Relaxed structures from a DFT study of these cases:
- bis(hexafluoroacetylacetonato)copper adsorbed on a full inhibitor layer of (dimethylamino)trimethylsilane (bound by SiMe3(NMe2) → SiC5H14N* + ½ H2; 1.9 per nm²) on bare Ru(0001)
- the reaction Cu(hfac)2 → C10HCuF12O4* + H* (by C-H scission; Cu(hfac)2 = bis(hexafluoroacetylacetonato)copper) at a full inhibitor layer of (dimethylamino)trimethylsilane (bound by SiMe3(NMe2) → SiC5H14N* + ½ H2; 1.9 per nm²) on bare Ru(0001)
- the reaction [C5H14NSi]* + Cu(hfac)2 → hfac* + [C5H14NSi]Cu(hfac)* (Cu(hfac)2 = bis(hexafluoroacetylacetonato)copper) at a full inhibitor layer of (dimethylamino)trimethylsilane (bound by SiMe3(NMe2) → SiC5H14N* + ½ H2; 1.9 per nm²) on bare Ru(0001)
- bis(hexafluoroacetylacetonato)copper adsorbed on a full inhibitor layer of (dimethylamino)trimethylsilane (bound by SiMe3(NMe2) → SiC5H14N* + ½ H2; 1.9 per nm²), less one molecule per cell, on bare Ru(0001)
- the reaction Cu(hfac)2 → Cu(hfac)* + hfac* (Cu(hfac)2 = bis(hexafluoroacetylacetonato)copper) at a full inhibitor layer of (dimethylamino)trimethylsilane (bound by SiMe3(NMe2) → SiC5H14N* + ½ H2; 1.9 per nm²), less one molecule per cell, on bare Ru(0001)

They can include metastable forms and reference structures, such as a clean host or a free molecule. Learned potentials proposed many of the starting structures, and made any amorphous part.

A slab (C20CuF12H30N2O4Ru100Si2, net moment 0.6 μB), relaxed in r2SCAN+rVV10 with the first 50 atoms held:
171
Lattice="13.485 0 0 -6.7425 11.6784 0 0 0 27.5" pbc="T T F"
Ru 0 1.557 6
Ru 2.697 1.557 6
Ru 5.394 1.557 6
Ru 8.091 1.557 6
Ru 10.788 1.557 6
Ru -1.349 3.893 6
Ru 1.348 3.893 6
Ru 4.045 3.893 6
Ru 6.742 3.893 6
Ru 9.439 3.893 6
Ru -2.697 6.229 6
Ru 0 6.229 6
Ru 2.697 6.229 6
Ru 5.394 6.229 6
Ru 8.091 6.229 6
Ru -4.046 8.564 6
Ru -1.349 8.564 6
Ru 1.348 8.564 6
Ru 4.045 8.564 6
Ru 6.742 8.564 6
Ru -5.394 10.9 6
Ru -2.697 10.9 6
Ru 0 10.9 6
Ru 2.697 10.9 6
Ru 5.394 10.9 6
Ru 1.348 0.779 8.126
Ru 4.045 0.779 8.126
Ru 6.742 0.779 8.126
Ru 9.439 0.779 8.126
Ru 12.136 0.779 8.126
Ru 0 3.114 8.126
Ru 2.697 3.114 8.126
Ru 5.394 3.114 8.126
Ru 8.091 3.114 8.126
Ru 10.788 3.114 8.126
Ru -1.349 5.45 8.126
Ru 1.348 5.45 8.126
Ru 4.045 5.45 8.126
Ru 6.742 5.45 8.126
Ru 9.439 5.45 8.126
Ru -2.697 7.786 8.126
Ru 0 7.786 8.126
Ru 2.697 7.786 8.126
Ru 5.394 7.786 8.126
Ru 8.091 7.786 8.126
Ru -4.046 10.121 8.126
Ru -1.349 10.121 8.126
Ru 1.348 10.121 8.126
Ru 4.045 10.121 8.126
Ru 6.742 10.121 8.126
Ru -0.005 1.568 10.233
Ru 2.699 1.568 10.234
Ru 6.744 3.893 10.246
Ru -2.681 6.23 10.24
Ru 5.392 6.238 10.245
Ru 8.078 6.233 10.235
Ru -1.338 8.564 10.245
Ru 6.739 8.563 10.246
Ru -5.398 10.906 10.227
Ru 5.396 1.558 10.252
Ru 8.09 1.57 10.26
Ru 10.78 1.56 10.253
Ru -1.334 3.893 10.259
Ru 1.344 3.892 10.258
Ru 4.051 3.9 10.253
Ru 9.434 3.889 10.267
Ru 0.006 6.222 10.258
Ru 2.688 6.227 10.262
Ru -4.058 8.558 10.262
Ru 1.348 8.57 10.267
Ru 4.035 8.568 10.252
Ru -2.687 10.884 10.255
Ru 0.006 10.889 10.26
Ru 2.693 10.895 10.259
Ru 5.386 10.895 10.261
Ru 1.342 0.756 12.286
Ru 4.041 0.771 12.274
Ru 6.743 0.804 12.269
Ru 9.463 0.796 12.292
Ru 12.093 0.765 12.267
Ru 2.711 3.119 12.282
Ru 5.356 3.095 12.293
Ru 10.8 3.124 12.292
Ru -1.324 5.444 12.283
Ru 1.361 5.446 12.303
Ru 4.005 5.462 12.298
Ru 9.516 5.49 12.28
Ru -2.662 7.777 12.28
Ru 0.005 7.768 12.321
Ru 2.718 7.757 12.296
Ru 5.352 7.804 12.287
Ru -4.082 10.139 12.299
Ru 4.062 10.123 12.295
Ru 6.75 10.131 12.334
Ru -1.366 10.166 12.329
Ru 0.021 3.06 12.411
Ru 8.106 3.158 12.364
Ru 6.654 5.45 12.407
Ru 8.122 7.752 12.377
Ru 1.371 10.147 12.386
C -5.585 11.326 14.088
O 9.509 6.074 14.285
O 7.951 3.829 14.411
C 6.936 4.76 14.417
C 7.105 6.197 14.407
C 8.393 6.915 14.366
H 0.223 7.453 14.375
C -1.524 10.748 14.371
H 6.998 10.707 14.354
H -4.709 10.772 14.494
H 5.341 0.145 14.595
H 9.328 0.444 14.563
N 1.409 10.348 14.642
H 7.571 0.732 14.714
H 11.801 1.301 14.69
N 0.015 2.593 14.672
H 11.431 3.039 14.653
H 3.114 2.59 14.822
H -2.49 10.448 14.795
F 5.475 2.974 14.939
H 6.284 6.755 14.852
H 2.41 8.498 14.949
H 3.469 9.914 14.855
C 8.391 0.076 15.026
C 12.116 2.284 15.07
H 1.396 4.159 15.079
Si 1.084 1.183 15.205
H -0.313 4.622 15.157
C -0.289 7.958 15.226
C 2.505 9.548 15.233
C 5.84 4.236 15.307
F 4.724 4.984 15.322
H -1.322 7.601 15.255
Si -0.212 9.821 15.289
C 0.404 3.833 15.394
Cu 9.531 4.448 15.365
F -3.773 8.558 15.492
H 3.503 1.065 15.602
C 2.768 1.874 15.572
C 8.579 7.827 15.559
F 7.555 8.684 15.731
H 8.517 0.176 16.109
H 0.225 7.543 16.099
H 12.007 2.289 16.16
H 2.509 9.637 16.328
O -2.496 5.222 16.421
H 2.781 2.374 16.546
O 9.451 2.857 16.527
H 0.396 3.671 16.48
F 6.261 4.134 16.584
H 12.897 0.052 16.71
F 8.669 7.109 16.712
C 0.366 0.571 16.828
C -0.284 10.292 17.103
H -0.355 11.371 17.25
H -5.667 11.528 17.244
H -1.186 9.841 17.528
H 0.234 1.366 17.566
C -2.304 4.923 17.626
C 9.896 2.858 17.703
H 0.563 9.923 17.687
F -0.142 5.829 17.948
F 10.133 0.533 18.01
F -1.822 7.185 18.139
C 10.716 3.804 18.319
F 8.177 1.381 18.404
C -1.419 5.932 18.375
C 9.49 1.614 18.508
H 10.974 3.681 19.358
F -1.412 5.742 19.701
F 9.795 1.697 19.807

A slab (C20CuF12H30N2O4Ru100Si2, net moment 0.8 μB), relaxed in r2SCAN+rVV10 with the first 50 atoms held:
171
Lattice="13.485 0 0 -6.7425 11.6784 0 0 0 27.5" pbc="T T F"
Ru 0 1.557 6
Ru 2.697 1.557 6
Ru 5.394 1.557 6
Ru 8.091 1.557 6
Ru 10.788 1.557 6
Ru -1.349 3.893 6
Ru 1.348 3.893 6
Ru 4.045 3.893 6
Ru 6.742 3.893 6
Ru 9.439 3.893 6
Ru -2.697 6.229 6
Ru 0 6.229 6
Ru 2.697 6.229 6
Ru 5.394 6.229 6
Ru 8.091 6.229 6
Ru -4.046 8.564 6
Ru -1.349 8.564 6
Ru 1.348 8.564 6
Ru 4.045 8.564 6
Ru 6.742 8.564 6
Ru -5.394 10.9 6
Ru -2.697 10.9 6
Ru 0 10.9 6
Ru 2.697 10.9 6
Ru 5.394 10.9 6
Ru 1.348 0.779 8.126
Ru 4.045 0.779 8.126
Ru 6.742 0.779 8.126
Ru 9.439 0.779 8.126
Ru 12.136 0.779 8.126
Ru 0 3.114 8.126
Ru 2.697 3.114 8.126
Ru 5.394 3.114 8.126
Ru 8.091 3.114 8.126
Ru 10.788 3.114 8.126
Ru -1.349 5.45 8.126
Ru 1.348 5.45 8.126
Ru 4.045 5.45 8.126
Ru 6.742 5.45 8.126
Ru 9.439 5.45 8.126
Ru -2.697 7.786 8.126
Ru 0 7.786 8.126
Ru 2.697 7.786 8.126
Ru 5.394 7.786 8.126
Ru 8.091 7.786 8.126
Ru -4.046 10.121 8.126
Ru -1.349 10.121 8.126
Ru 1.348 10.121 8.126
Ru 4.045 10.121 8.126
Ru 6.742 10.121 8.126
Ru 5.399 1.566 10.246
Ru 1.35 3.89 10.24
Ru 4.045 3.898 10.247
Ru 6.744 3.887 10.241
Ru -2.69 6.231 10.243
Ru 5.386 6.229 10.246
Ru 8.078 6.224 10.238
Ru -4.058 8.564 10.247
Ru -1.345 8.565 10.226
Ru 4.035 8.574 10.247
Ru 6.741 8.558 10.243
Ru -5.378 10.898 10.2
Ru -2.7 10.886 10.242
Ru 0.012 1.55 10.266
Ru 2.674 1.553 10.262
Ru 8.098 1.565 10.268
Ru 10.785 1.563 10.268
Ru -1.342 3.89 10.256
Ru 9.434 3.893 10.273
Ru 0.001 6.23 10.254
Ru 2.69 6.236 10.259
Ru 1.343 8.574 10.265
Ru 0.012 10.891 10.254
Ru 2.693 10.899 10.265
Ru 5.394 10.909 10.255
Ru 4.051 0.774 12.287
Ru 6.708 0.776 12.28
Ru 9.475 0.798 12.303
Ru 12.09 0.788 12.312
Ru 2.716 3.11 12.276
Ru 5.345 3.106 12.284
Ru 10.796 3.11 12.297
Ru -1.341 5.473 12.274
Ru 1.354 5.477 12.294
Ru 4.011 5.462 12.282
Ru 9.509 5.491 12.302
Ru -2.675 7.822 12.278
Ru -0.017 7.787 12.297
Ru 2.716 7.78 12.294
Ru 5.345 7.796 12.281
Ru -4.03 10.078 12.349
Ru 4.073 10.128 12.288
Ru 6.733 10.098 12.309
Ru -1.364 10.169 12.328
Ru 0.013 3.162 12.391
Ru 8.113 3.153 12.373
Ru 6.643 5.436 12.397
Ru 8.11 7.731 12.373
Ru 1.393 10.129 12.402
Ru 1.346 0.798 12.489
C -5.318 10.829 13.737
H 7.108 10.33 14.04
C -1.198 11.419 14.062
H 6.28 0.606 14.205
O 9.418 6.054 14.326
O 7.892 3.799 14.441
C 6.865 4.715 14.418
C 7.017 6.153 14.396
C 8.296 6.89 14.376
H 4.627 0.136 14.542
N 0.238 3.354 14.57
H 2.261 4.01 14.648
H 1.042 5.321 14.56
H -0.268 7.742 14.572
Si 0.761 1.588 14.655
N 1.426 10.308 14.681
H -4.88 10.764 14.739
H 3.045 11.667 14.723
H 8.197 0.775 14.811
H 6.181 6.705 14.819
F 5.339 2.952 14.911
H 11.659 3.084 14.928
H 1.92 8.252 14.933
H 11.873 0.727 14.955
C 1.266 4.316 14.981
H -1.262 4.773 14.957
H 3.291 9.369 15
C 2.03 11.584 15.135
C -1.008 3.741 15.232
Si -0.314 10.196 15.204
C 5.748 4.199 15.291
F 4.65 4.977 15.309
H -1.803 8.2 15.302
C -0.729 8.383 15.343
C 2.244 9.231 15.289
C 12.798 0.761 15.543
Cu 9.403 4.489 15.481
H 3.069 2.049 15.593
C 8.391 7.808 15.582
F -3.982 8.561 15.609
F 7.335 8.644 15.672
H 6.311 11.408 15.799
C 2.149 1.576 15.94
H 1.282 4.43 16.073
H 2.391 0.545 16.212
H 2.108 11.608 16.226
H -0.893 3.693 16.323
H -0.366 8.016 16.309
H 2.18 9.263 16.386
H 12.574 1.286 16.477
O 9.474 2.893 16.609
F 6.159 4.071 16.567
O -2.862 5.472 16.664
F 8.388 7.093 16.74
H 1.826 2.08 16.857
C -0.492 10.891 16.933
H 6.399 0.293 16.971
H -1.51 10.681 17.277
H 0.19 10.424 17.648
C 9.911 2.899 17.79
C -2.586 5.122 17.834
F 10.43 0.602 18.006
F -0.468 6.108 18.117
F 8.39 1.2 18.432
F -2.192 7.39 18.41
C 9.671 1.58 18.54
C 10.586 3.916 18.465
C -1.734 6.15 18.593
H 10.881 3.763 19.49
F 9.968 1.653 19.843
F -1.674 5.916 19.91

A slab (C10H28N2Ru100Si2), relaxed in r2SCAN+rVV10 with the first 50 atoms held:
142
Lattice="13.485 0 0 -6.7425 11.6784 0 0 0 25" pbc="T T F"
Ru 0 1.557 6
Ru 2.697 1.557 6
Ru 5.394 1.557 6
Ru 8.091 1.557 6
Ru 10.788 1.557 6
Ru -1.349 3.893 6
Ru 1.348 3.893 6
Ru 4.045 3.893 6
Ru 6.742 3.893 6
Ru 9.439 3.893 6
Ru -2.697 6.229 6
Ru 0 6.229 6
Ru 2.697 6.229 6
Ru 5.394 6.229 6
Ru 8.091 6.229 6
Ru -4.046 8.564 6
Ru -1.349 8.564 6
Ru 1.348 8.564 6
Ru 4.045 8.564 6
Ru 6.742 8.564 6
Ru -5.394 10.9 6
Ru -2.697 10.9 6
Ru 0 10.9 6
Ru 2.697 10.9 6
Ru 5.394 10.9 6
Ru 1.348 0.779 8.126
Ru 4.045 0.779 8.126
Ru 6.742 0.779 8.126
Ru 9.439 0.779 8.126
Ru 12.136 0.779 8.126
Ru 0 3.114 8.126
Ru 2.697 3.114 8.126
Ru 5.394 3.114 8.126
Ru 8.091 3.114 8.126
Ru 10.788 3.114 8.126
Ru -1.349 5.45 8.126
Ru 1.348 5.45 8.126
Ru 4.045 5.45 8.126
Ru 6.742 5.45 8.126
Ru 9.439 5.45 8.126
Ru -2.697 7.786 8.126
Ru 0 7.786 8.126
Ru 2.697 7.786 8.126
Ru 5.394 7.786 8.126
Ru 8.091 7.786 8.126
Ru -4.046 10.121 8.126
Ru -1.349 10.121 8.126
Ru 1.348 10.121 8.126
Ru 4.045 10.121 8.126
Ru 6.742 10.121 8.126
Ru 2.694 1.565 10.239
Ru 5.396 1.568 10.245
Ru 8.095 1.558 10.245
Ru 6.741 3.893 10.249
Ru -0.002 6.226 10.249
Ru -1.346 8.559 10.226
Ru 4.046 8.566 10.248
Ru -2.697 10.887 10.248
Ru 0.008 10.888 10.249
Ru 5.385 10.891 10.245
Ru 0.005 1.568 10.253
Ru 10.777 1.562 10.251
Ru -1.341 3.887 10.26
Ru 1.348 3.887 10.264
Ru 4.045 3.894 10.256
Ru 9.437 3.897 10.261
Ru -2.699 6.226 10.252
Ru 2.696 6.228 10.257
Ru 5.394 6.231 10.252
Ru 8.092 6.231 10.252
Ru -4.049 8.565 10.251
Ru 1.342 8.571 10.261
Ru 6.741 8.558 10.259
Ru -5.385 10.908 10.257
Ru 2.688 10.895 10.258
Ru 12.125 0.749 12.294
Ru 1.3 0.762 12.336
Ru 4.041 0.767 12.3
Ru 6.72 0.799 12.299
Ru 9.442 0.802 12.295
Ru 2.723 3.121 12.295
Ru 8.099 3.126 12.303
Ru 10.75 3.124 12.297
Ru 5.382 3.154 12.301
Ru 4.048 5.449 12.306
Ru 6.743 5.443 12.305
Ru -1.361 5.48 12.291
Ru 1.355 5.47 12.295
Ru 9.44 5.457 12.304
Ru -2.703 7.786 12.299
Ru -0.018 7.761 12.29
Ru 2.712 7.767 12.295
Ru 5.388 7.777 12.308
Ru 8.098 7.782 12.305
Ru -4.043 10.08 12.302
Ru 4.043 10.092 12.288
Ru 6.76 10.112 12.32
Ru -1.354 10.167 12.331
Ru 0.011 3.145 12.407
Ru 1.374 10.094 12.413
C 0.045 0.229 14.034
C -1.179 11.516 14.025
H 12.392 0.449 14.155
H 6.335 0.695 14.169
H 4.645 0.289 14.461
H 6.866 10.882 14.47
N 0.012 3.114 14.725
N 1.317 10.099 14.73
H 11.43 2.608 14.848
H -1.706 4.343 14.818
H -1.087 7.943 14.846
H 3.21 11.021 14.848
H 8.594 0.479 14.878
H 3.053 2.015 14.942
H 1.896 4.082 14.94
H 0.492 5.161 14.904
H 1.272 7.982 14.93
H 2.888 8.703 14.951
C -1.365 3.378 15.208
C 2.196 11.181 15.231
Si 0.616 1.489 15.29
C 0.864 4.197 15.271
C 1.852 8.833 15.286
Si -0.412 10.34 15.263
C -1.256 8.713 15.603
H -2.337 8.888 15.623
C 2.431 1.543 15.706
H 2.769 0.505 15.808
H -1.401 3.411 16.303
H 2.23 11.185 16.328
H 0.829 4.208 16.371
H 1.842 8.852 16.386
H -0.956 8.326 16.583
H 2.594 2.046 16.664
H 6.739 0.574 16.846
H 12.166 0.941 16.803
C -0.243 1.087 16.913
C -0.385 11.232 16.917
H 0.179 0.154 17.297
H -1.413 11.292 17.287
H -0.079 1.853 17.677
H 0.197 10.698 17.674

A slab (C20CuF12H30N2O4Ru100Si2), relaxed in r2SCAN+rVV10 with the first 50 atoms held:
171
Lattice="13.485 0 0 -6.7425 11.6784 0 0 0 27.5" pbc="T T F"
Ru 0 1.557 6
Ru 2.697 1.557 6
Ru 5.394 1.557 6
Ru 8.091 1.557 6
Ru 10.788 1.557 6
Ru -1.349 3.893 6
Ru 1.348 3.893 6
Ru 4.045 3.893 6
Ru 6.742 3.893 6
Ru 9.439 3.893 6
Ru -2.697 6.229 6
Ru 0 6.229 6
Ru 2.697 6.229 6
Ru 5.394 6.229 6
Ru 8.091 6.229 6
Ru -4.046 8.564 6
Ru -1.349 8.564 6
Ru 1.348 8.564 6
Ru 4.045 8.564 6
Ru 6.742 8.564 6
Ru -5.394 10.9 6
Ru -2.697 10.9 6
Ru 0 10.9 6
Ru 2.697 10.9 6
Ru 5.394 10.9 6
Ru 1.348 0.779 8.126
Ru 4.045 0.779 8.126
Ru 6.742 0.779 8.126
Ru 9.439 0.779 8.126
Ru 12.136 0.779 8.126
Ru 0 3.114 8.126
Ru 2.697 3.114 8.126
Ru 5.394 3.114 8.126
Ru 8.091 3.114 8.126
Ru 10.788 3.114 8.126
Ru -1.349 5.45 8.126
Ru 1.348 5.45 8.126
Ru 4.045 5.45 8.126
Ru 6.742 5.45 8.126
Ru 9.439 5.45 8.126
Ru -2.697 7.786 8.126
Ru 0 7.786 8.126
Ru 2.697 7.786 8.126
Ru 5.394 7.786 8.126
Ru 8.091 7.786 8.126
Ru -4.046 10.121 8.126
Ru -1.349 10.121 8.126
Ru 1.348 10.121 8.126
Ru 4.045 10.121 8.126
Ru 6.742 10.121 8.126
Ru 0 1.566 10.237
Ru 4.053 3.877 10.241
Ru 6.751 3.903 10.249
Ru 9.442 3.886 10.241
Ru 5.39 6.229 10.244
Ru 8.086 6.228 10.242
Ru -1.343 8.567 10.248
Ru 4.031 8.577 10.235
Ru 6.76 8.578 10.237
Ru 5.386 10.899 10.25
Ru 2.689 1.559 10.25
Ru 5.398 1.564 10.25
Ru 8.086 1.567 10.259
Ru 10.78 1.553 10.252
Ru -1.338 3.894 10.253
Ru 1.342 3.893 10.265
Ru -2.701 6.227 10.258
Ru -0.003 6.221 10.256
Ru 2.681 6.227 10.25
Ru -4.049 8.564 10.256
Ru 1.334 8.577 10.257
Ru -5.396 10.917 10.255
Ru -2.687 10.892 10.254
Ru 0.004 10.885 10.262
Ru 2.688 10.895 10.257
Ru 1.338 0.74 12.311
Ru 4.064 0.789 12.266
Ru 6.735 0.793 12.28
Ru 9.466 0.795 12.297
Ru 12.111 0.757 12.27
Ru 2.715 3.122 12.327
Ru 10.792 3.106 12.28
Ru 5.427 3.164 12.312
Ru -1.366 5.443 12.288
Ru 1.344 5.471 12.287
Ru 3.989 5.494 12.269
Ru -2.685 7.781 12.288
Ru -0.014 7.758 12.311
Ru 2.709 7.759 12.292
Ru 5.332 7.826 12.259
Ru 8.052 7.787 12.318
Ru -4.076 10.108 12.285
Ru -1.378 10.146 12.339
Ru 4.066 10.136 12.287
Ru 6.734 10.109 12.292
Ru -0.002 3.097 12.382
Ru 8.136 3.062 12.446
Ru 9.509 5.448 12.393
Ru 6.658 5.519 12.418
Ru 1.36 10.123 12.379
O 6.144 4.244 14.026
O 7.564 6.64 14.032
H 3.115 3.659 14.148
C 8.702 5.895 14.285
Cu 4.375 6.874 14.347
C 1.361 0.278 14.386
C 7.358 3.651 14.354
C 8.592 4.442 14.361
H 0.289 7.303 14.373
C -1.581 10.461 14.436
H 9.357 0.254 14.607
N 1.425 10.177 14.636
H 7.598 0.521 14.723
N 0.004 2.982 14.652
H 11.374 2.977 14.739
H -6.232 11.357 14.737
H -4.471 11.431 14.72
H -1.618 11.523 14.727
H 12.117 1.366 14.833
H 3.487 9.758 14.831
H -2.505 9.997 14.81
H 9.381 3.978 14.939
H 1.051 4.82 14.878
H -0.722 4.952 14.867
H 2.439 8.327 14.88
H 3.835 2.218 14.951
C 2.971 2.885 14.962
C 1.673 11.561 15.052
Si 1.389 1.934 15.211
C -1.264 2.41 15.15
C 0.123 4.346 15.212
F -3.589 7.774 15.162
C 2.528 9.371 15.194
C -0.163 7.778 15.272
Si -0.18 9.64 15.318
C 9.482 6.513 15.422
H -1.171 7.381 15.376
O 5.387 8.205 15.39
F 6.199 1.976 15.622
C 7.15 2.936 15.671
F -2.902 5.799 15.744
H 3.111 3.566 15.809
O 3.758 5.916 15.945
F 8.276 2.369 16.148
H 0.442 7.392 16.1
H 1.772 11.637 16.14
H -1.314 2.459 16.245
H 0.111 4.327 16.31
H 2.537 9.419 16.292
F 8.73 6.587 16.538
F 7.608 9.333 16.478
F 6.739 3.814 16.61
C 5.573 8.122 16.626
F 5.819 10.432 17.015
C 1.212 1.717 17.066
C 4.156 6.192 17.108
C -0.217 10.128 17.13
C 6.464 9.251 17.165
H 0.375 1.069 17.333
H -0.32 11.206 17.269
H 2.122 1.231 17.431
C 5.032 7.196 17.522
H 1.116 2.66 17.61
H -1.097 9.66 17.582
H 0.654 9.788 17.697
F 4.013 4.012 18.025
F 2.215 5.221 18.046
C 3.556 5.266 18.178
F 6.767 9.122 18.463
H 5.28 7.273 18.568
F 3.827 5.649 19.43
